{"compound": "KLaRu2O6", "space_group": "C2/m", "method": "r²SCAN", "mass density [g/cc]": 4.608, "mean distance to the closest neighbouring atom [Å]": 2.019, "length of lattice vector a [Å]": 11.93, "unit-cell edge length b [Å]": 5.866, "unit cell dimension c [Å]": 5.320, "conventional unit cell angle β [°]": 112.8}
{"compound": "Nb3Cr3Ge2", "space_group": "R32", "method": "PET-OMat-S (machine-learned potential)", "formation energy from the elements [eV atom⁻¹]": -0.11}
{"compound": "K2NaYCl6", "space_group": "R-3", "method": "LDA", "calculated E_g (direct) [eV]": 5.098}
{"compound": "Au4Ag5", "space_group": "I4/mmm", "method": "SevenNet-0 (machine-learned potential)", "formation energy from the elements [eV atom⁻¹]": -0.05}
{"compound": "Co5Al6", "space_group": "Immm", "method": "MEAM (force field)", "G_VRH [GPa]": 97.63, "E_VRH [GPa]": 238.8, "Poisson's ratio (Hill)": 0.223, "longitudinal wave speed c_L in a polycrystal [km s⁻¹]": 7.051, "aggregate shear-wave velocity V_S [km s⁻¹]": 4.211, "θ_D from the mean sound velocity [K]": 597.6}
{"compound": "Ga2TeSe4", "space_group": "C2/m", "method": "DD-RSH-CAM", "calculated bandgap [eV]": 2.01}
{"compound": "MgHfNbAg", "space_group": "P4mm", "method": "HSE06", "density of states N(E) averaged over approximately E_F ± 0.2 eV [states/eV per atom]": 0.423, "Fermi-surface average of v_F [10⁵ m/s]": 4.907}
{"compound": "CoPt4Zn", "space_group": "P4/mmm", "method": "HSE06", "remark": "doubtful: it includes the strain energy of another functional's geometry", "formation energy from the elements [eV atom⁻¹]": -0.45}